Calculated properties

Q: What does hybrid DFT (HSE06) give for orthorhombic Sr₅Si₂As₆ (space group Pbam, No. 55)?
A: The calculated min. direct gap is 0.59 eV and the calculated fundamental gap including spin–orbit effects is 0.56 eV.